Calculated properties

Crystal  Space group  Case  Method  Remark  Result  observed
Sr(NO₃)₂  Pa3̄, #205  -  PBEsol  -  shear modulus 13 GPa; Young's modulus 35 GPa  shear modulus = 11.5 GPa (293 K, Hill average of single-crystal elastic constants), Young's modulus = 36 GPa (298 K, Hill average of single-crystal elastic constants)
Na₂Ca(O₂)₂  I4̄2d, #122  -  HSE06  -  net moment 0.0 μB per atom  -
Ti₄MoB₂HTe  I4/mcm, #140  -  r2SCAN  -  density 6.42 g/cm³; energy above competing phases -10 meV/atom; cohesive energy 5.31 eV/atom; states at Fermi level 0.27 per eV per atom  -
AgW₁₃Te₄Se₂₂  R3, #146  -  r2SCAN+rVV10  -  mean surface energy of the equilibrium shape 0.40 J/m²; share of the equilibrium shape on its main form of face 68 %; flatness of the equilibrium shape 5.21; elongation of the equilibrium shape 1; sphericity of the equilibrium shape 0.62; formation energy of a 5 nm particle -0.331 eV per atom  -
GaOCl  Pca2₁, #29  -  HSE06+D3  -  volume 20 Å³ per atom  -
(1 0 2) Ru₃Ge surface  P4/mmm, #123  -  r2SCAN  -  surface energy 1.8 J/m²  -
Sr2Cu3TaO6  P63/mcm  -  HSE06  -  theoretical least direct gap 3.19 eV; theoretical band gap with spin-orbit coupling 3.18 eV  -
TaPd₅Te  P4/mmm, #123  -  PBEsol  -  bulk modulus 140 GPa  -
Ba2CaO2F2  I4/mmm  -  HISS  -  theoretical band gap by HISS 4.72 eV; theoretical excess of the least direct gap over the band gap by HISS 0.02 eV  -
B2 CuBe  -  -  r2SCAN with the RPA's correction  -  mean energy of a set of vacancies with the RPA's correction 0.98 eV  -
KBaGd2ONI4  C2/m  -  r2SCAN+rVV10  -  volume 32 Å³ per atom  -
NaLiMg4GaAlTe8  P-42m  -  r2SCAN+rVV10  -  net moment 0.0 μB per atom  -
CsAgHfTe₂Se  P2₁/m, #11  -  r2SCAN+rVV10  -  density 6.68 g/cm³; cohesive energy 4.14 eV/atom  -
MgZnSe₄  P2₁/c, #14  -  r2SCAN  -  net moment 0.0 μB per atom  -
Ti₄Sb₂Se₃S₈  P3, #143  -  r2SCAN+rVV10  -  density 3.75 g/cm³; energy above competing phases 41 meV/atom; cohesive energy 4.52 eV/atom; states at Fermi level 0.20 per eV per atom  -
MgB16N16  P2/m  -  r2SCAN  -  density 2.04 g/cm³; energy above competing phases 30 meV/atom; cohesive energy 6.68 eV/atom; states at Fermi level 0.02 per eV per atom  -
NaSn6Ge24MoTe32  Cm  -  r2SCAN+rVV10  the magnetic order is undecided  net moment 0.0 μB per atom  -
Na₂Zr₉C₆O₆  C2/m, #12  -  r2SCAN  -  bulk modulus 126 GPa  -
BaMgSe2  Pnma  -  r2SCAN  -  net moment 0.0 μB per atom  -
Cr₁₇FeSi₃₆  P4/mmm, #123  -  r2SCAN  -  volume 12 Å³ per atom  -
Mn₂Co₅Ir₁₃  P3m1, #156  -  r2SCAN  -  theoretical band gap 0.0 eV  -
(101̄0) W₂Co₃Si Laves phase surface  -  no spin  PBEsol  -  work function 4.9 eV  -
Ba2CuNbO6  Fm-3m  (111) surface  r2SCAN  -  adsorption energy of H on an anion -2.32 eV  -
ScCuSn  P6₃mc, #186  -  r2SCAN  -  density 6.59 g/cm³; energy above competing phases 18 meV/atom; cohesive energy 4.32 eV/atom; states at Fermi level 0.15 per eV per atom  -
LiBa₈Cu₃(AsO₄)₇(SO₄)  P1, #1  -  r2SCAN+U  -  density 4.40 g/cm³  -
Sc₂Cr₃N₆  P6₃/mcm, #193  -  r2SCAN  -  energy of formation -1.0 eV per atom  -
YNiRh₂B  P4/mmm, #123  -  r2SCAN  -  volume 14 Å³ per atom  -
MgHg2  P63/mmc  -  r2SCAN+rVV10  -  net moment 0.0 μB per atom  -
Mg₂Mn₃O₈  R3̄m, #166  -  r2SCAN  -  bulk modulus 111 GPa  -
TiMoN2  P63/mmc  (10-11) surface  r2SCAN  -  work function 2.9 eV  -
LiBa₂LuO₂H₄  P4/mmm, #123  -  a learned potential, harmonic, on a structure that the potential relaxed and DFT didn't  -  lowest optical phonon at Γ (negative if imaginary) by a learned potential 66 cm⁻¹; highest phonon at Γ without the LO shift by a learned potential 1478 cm⁻¹; lowest phonon among the waves that double the cell (negative if imaginary) by a learned potential -115 cm⁻¹; most imaginary phonon (negative, or 0 if there is none) by a learned potential -115 cm⁻¹; top of the phonon spectrum by a learned potential 1480 cm⁻¹  -
Mn₂AlC  P3̄m1, #164  -  r2SCAN  -  net moment 0.0 μB per atom  -